DFT results

ordered ZnSe0.5Te0.5 (space group R3m, no. 160) was studied in PET-OMAD-S+D3(BJ) (machine-learned potential), where its volume equals 24.3 Å³ per atom. Within DFT-PBEsol, GaBAs2 (space group R3m, no. 160) is found to have a volume of 17.9 Å³ per atom.